Calculated properties

[RPBE] rhombohedral Si5P6O25 in R-3, neutral vacancy on the oxygen sublattice (site 3 of 5), relative to the pure elements, supercell of 36 atoms: formation energy = 4.39 eV
[vdW-DF-cx] β-Si3N4 in P63/m, (0001) surface, 5.8 Å film: ionization potential = 6.15 eV
[PET-OMat-S (machine-learned potential)] orthorhombic Ge2Sc3SbSe4Te4 in C222: highest zone-centre vibration of the computed cell = 230.7 cm⁻¹
[SevenNet-l3i5 (machine-learned potential)] monoclinic ordered RuGe0.5Si0.5 in P21, (100) face, 4.8 Å slab: surface energy = 1.53 J/m²